Compound, Symmetry, Method, Remark, Highest zone-center phonon [cm-1]
CuAuCdGeS3Te, P1, HSE06, without LO-TO splitting, 366